Computed values

Within LDA+U, O6 Pb1 Sn1 Ti2 in I4mm, tetragonal (remark: doubtful: it includes the strain energy of another functional's geometry) is found to have a mixing enthalpy with respect to P4mm PbTiO3 and P4mm SnTiO3 of 0.299 meV atom⁻¹.